According to rVV10, a neutral vacant Pd site (VPd) in palladium telluride PdTe4 (P-1) (30-atom simulation cell) has an avg. 1NN radial relaxation around the defect (+ outward, − inward) of -0.254 Å and a maximum host-atom displacement Δr_max of 0.867 Å.
At the r²SCAN level, a neutral Zr vacancy (5-fold site) in Zr2N2O (C2/m) (30-atom cell) shows an avg. 1NN radial relaxation around the defect (+ outward, − inward) of 0.340 Å and a maximum host-atom displacement Δr_max of 1.318 Å.
At the r²SCAN level, a neutral N vacancy in Ca2NBr (R-3m) (28-atom cell) shows an avg. 1NN radial relaxation around the defect (+ outward, − inward) of 0.150 Å and a maximum host-atom displacement Δr_max of 0.152 Å.
At the r²SCAN level, a neutral vacant Sb site (VSb) (site 7 of 8) in ordered Ga0.875Al0.125Sb (R3m) (48-atom simulation cell) shows an avg. 1NN radial relaxation around the defect (+ outward, − inward) of -0.451 Å and a maximum host-atom displacement Δr_max of 0.799 Å.
According to r²SCAN, a neutral vacant Ca site (VCa) in intermetallic CaLaPt4 (F-43m) (24-atom simulation cell) has an avg. 1NN radial relaxation around the defect (+ outward, − inward) of -0.039 Å and a maximum host-atom displacement Δr_max of 0.352 Å.
At the r²SCAN level, a neutral vacant Cs site (VCs) (next to 6 F) in Cs4HF3 (Pm-3m) (32-atom simulation cell) shows an avg. 1NN radial relaxation around the defect (+ outward, − inward) of 0.167 Å and a maximum host-atom displacement Δr_max of 0.167 Å.
At the r²SCAN level, neutral Ti on the Al site (TiAl) in intermetallic TiCu2Al (P2/m) (36-atom simulation cell) shows an avg. 1NN radial relaxation around the defect (+ outward, − inward) of 0.039 Å and a maximum host-atom displacement Δr_max of 0.162 Å.
At the r²SCAN level, neutral Fe on the Ga site (FeGa) (site 2 of 2) in ordered FeGa0.5Al0.5 (Pm-3m) (32-atom simulation cell) shows an avg. 1NN radial relaxation around the defect (+ outward, − inward) of 0.065 Å and a maximum host-atom displacement Δr_max of 0.323 Å.
At the r²SCAN level, a neutral vacant Ni site (VNi) in manganese nickel fluoride MnNiF6 (R-3) (32-atom simulation cell) shows an avg. 1NN radial relaxation around the defect (+ outward, − inward) of 0.083 Å and a maximum host-atom displacement Δr_max of 0.091 Å.
According to r²SCAN, a neutral vacant In site (VIn) in rubidium thallium indium oxide Rb2TlInO4 (P2/m) (32-atom simulation cell) has an avg. 1NN radial relaxation around the defect (+ outward, − inward) of 0.315 Å and a maximum host-atom displacement Δr_max of 0.357 Å.
According to r²SCAN, a neutral vacant Pt site (VPt) (site 4 of 4) in intermetallic Ti2Pt9In (P4/mmm) (24-atom simulation cell) has an avg. 1NN radial relaxation around the defect (+ outward, − inward) of -0.041 Å and a maximum host-atom displacement Δr_max of 0.193 Å.
According to r²SCAN, a neutral vacant N site (VN) (site 2 of 3) in B6N3P2As (P3m1) (48-atom simulation cell) (remark: doubtful: the cell, or its vacuum, may be too small for this result) has an avg. 1NN radial relaxation around the defect (+ outward, − inward) of 0.515 Å and a maximum host-atom displacement Δr_max of 0.658 Å.
According to r²SCAN, a neutral vacant vanadium site (Va(V)) in ordered Hf0.5Zr0.5V2 (F-43m) (24-atom simulation cell) has an avg. 1NN radial relaxation around the defect (+ outward, − inward) of -0.183 Å and a maximum host-atom displacement Δr_max of 0.220 Å.
At the r²SCAN level, neutral Mg on the Pt site (MgPt) (site 5 of 5) in intermetallic Mg3ScPt12 (P4/mmm) (32-atom simulation cell) shows an avg. 1NN radial relaxation around the defect (+ outward, − inward) of 0.026 Å and a maximum host-atom displacement Δr_max of 0.116 Å.
At the r²SCAN level, a neutral vacant vanadium site (Va(V)) in niobium vanadium silicide Nb4VSi3 (C2/c) (32-atom simulation cell) shows an avg. 1NN radial relaxation around the defect (+ outward, − inward) of -0.058 Å and a maximum host-atom displacement Δr_max of 0.085 Å.
At the r²SCAN level, a neutral vacant N site (VN) (next to 2 Al and 4 Sc) in yttrium scandium aluminum nitride YSc3Al2N6 (C2/m) (36-atom simulation cell) shows an avg. 1NN radial relaxation around the defect (+ outward, − inward) of 0.095 Å and a maximum host-atom displacement Δr_max of 0.177 Å.
According to r²SCAN, neutral Mo on the Hf site (MoHf) in hafnium molybdenum nitride HfMoN2 (P-6m2) (32-atom simulation cell) has an avg. 1NN radial relaxation around the defect (+ outward, − inward) of 0.046 Å and a maximum host-atom displacement Δr_max of 0.257 Å.
According to r²SCAN, neutral Ni on the Ru site (NiRu) in intermetallic RuNiCuAl3 (P3m1) (36-atom simulation cell) has an avg. 1NN radial relaxation around the defect (+ outward, − inward) of -0.013 Å and a maximum host-atom displacement Δr_max of 0.044 Å.
At the r²SCAN level, a neutral Ga vacancy (site 3 of 4) in Ga7Al3 (P-1) (30-atom cell) shows an avg. 1NN radial relaxation around the defect (+ outward, − inward) of -0.085 Å and a maximum host-atom displacement Δr_max of 0.250 Å.
At the r²SCAN level, a neutral vacant Al site (VAl) (site 2 of 2) in zinc aluminum tin nitride Zn3Al2Sn3N8 (Pm) (32-atom simulation cell) shows an avg. 1NN radial relaxation around the defect (+ outward, − inward) of 0.373 Å and a maximum host-atom displacement Δr_max of 0.644 Å.
According to r²SCAN, a neutral Cs vacancy in Cs2GeAs2 (Ibam) (30-atom cell) has an avg. 1NN radial relaxation around the defect (+ outward, − inward) of -0.061 Å and a maximum host-atom displacement Δr_max of 0.348 Å.
According to r²SCAN, neutral C on the B site (CB) in LaB2C (R-3m) (48-atom simulation cell) has an avg. 1NN radial relaxation around the defect (+ outward, − inward) of -0.106 Å and a maximum host-atom displacement Δr_max of 0.106 Å.
At the r²SCAN level, a neutral vacant In site (VIn) (next to 12 Cu and 4 In) in intermetallic HfCu8In3 (P3m1) (36-atom simulation cell) shows an avg. 1NN radial relaxation around the defect (+ outward, − inward) of -0.050 Å and a maximum host-atom displacement Δr_max of 0.320 Å.
At the r²SCAN level, a neutral vacant Sr site (VSr) in intermetallic Sr2Pt4PdGa3 (P-4m2) (30-atom simulation cell) shows an avg. 1NN radial relaxation around the defect (+ outward, − inward) of -0.050 Å and a maximum host-atom displacement Δr_max of 0.334 Å.
At the HSE06 level, a neutral Cd-on-Hg antisite (site 2 of 2) in CdHg2Zn3Te6 (Cm) (36-atom cell) shows an avg. 1NN radial relaxation around the defect (+ outward, − inward) of -0.002 Å and a maximum host-atom displacement Δr_max of 0.006 Å.
At the PBEsol level, a neutral vacant Na site (VNa) in sodium gadolinium sulfide (R-3m) (28-atom simulation cell) shows an avg. 1NN radial relaxation around the defect (+ outward, − inward) of 0.053 Å and a maximum host-atom displacement Δr_max of 0.054 Å.
According to HSE06, a neutral vacant S site (VS) (next to 1 Be, 2 Hg and 1 Zn) in ordered BeHg0.5Zn0.5S2 (Cm) (32-atom simulation cell) has an avg. 1NN radial relaxation around the defect (+ outward, − inward) of -0.291 Å and a maximum host-atom displacement Δr_max of 0.735 Å.
According to r²SCAN, a neutral vacant Se site (VSe) (next to 1 Ag and 3 Mo) in Mo6AgSe8 Chevrel phase (30-atom simulation cell) has an avg. 1NN radial relaxation around the defect (+ outward, − inward) of -0.556 Å and a maximum host-atom displacement Δr_max of 2.056 Å.
According to r²SCAN, a neutral vacant Nb site (VNb) (12-fold site) in niobium iron arsenide Nb6FeAs2 (P31m) (27-atom simulation cell) has an avg. 1NN radial relaxation around the defect (+ outward, − inward) of -0.027 Å and a maximum host-atom displacement Δr_max of 0.122 Å.
According to HSE06, a neutral Ti vacancy in In2TiO5 (Cmcm) (32-atom cell) has an avg. 1NN radial relaxation around the defect (+ outward, − inward) of -0.010 Å and a maximum host-atom displacement Δr_max of 0.763 Å.
According to r²SCAN, a neutral vacant Ta site (VTa) in intermetallic Sc2TaRh9 (P4/mmm) (48-atom simulation cell) has an avg. 1NN radial relaxation around the defect (+ outward, − inward) of -0.045 Å and a maximum host-atom displacement Δr_max of 0.062 Å.
At the r²SCAN level, a neutral vacant Rh site (VRh) in lanthanum rhodium germanide LaRhGe2 (Cmcm) (32-atom simulation cell) shows an avg. 1NN radial relaxation around the defect (+ outward, − inward) of 0.003 Å and a maximum host-atom displacement Δr_max of 0.074 Å.